Calculated properties

According to r2SCAN+rVV10, Mo single atom on pristine 1T-phase PtSe2 monolayer, free-standing (at its final position after adsorption) (remark: the spin state depends on the k-mesh) has a Hirshfeld spin moment of Mo of 4.09 Bohr magnetons and a net spin magnetization of 6 Bohr magnetons.